| Formula | Space group | Method | Result |
|---|---|---|---|
| PdPt₃Si₄ | Cm, monoclinic | hybrid DFT (HSE06) | density of states within about 0.4 eV of the Fermi level 0.202 states/eV per atom |
| MnIn₂SnO₆ | R3, rhombohedral | PET-OMat-S (machine-learned potential) | volume 12.9 Å³/atom |